DFT results

At the HSE06 level, the (310) surface of ZnCN2 [I-42d] (ending in Zn over N, from the bulk band edges) shows a CBM depth below vacuum of 1.9 eV.

According to HSE06, C on Si's site next to a vacancy of Si in β-Si3N4 [P63/m] (remark: C_Si–v_Si can rearrange into a lower defect; v_Si can rearrange into a lower defect) has a complex binding energy (positive = bound) for neutral defects of 2.36 eV.